Fe2Ca3Si3O12 garnet was studied in HSE, where its energy of formation equals -2.79 eV per atom. Experiment gives it a formation enthalpy of -5761.6 kJ/mol (andradite, 298 K). Within revPBE, BaGa4Se7 (BGSe) (Pc, monoclinic) is found to have an energy of formation of -0.85 eV per atom. half-Heusler SnPdHf was studied in r2SCAN0, where its energy of formation equals -0.94 eV per atom. NiGd (Cmcm, orthorhombic) was studied in HSEsol, where its energy of formation equals -0.35 eV per atom. In experiments on NiGd (Cmcm), the formation enthalpy is -60 kJ/mol (298 K, high temperature calorimetry).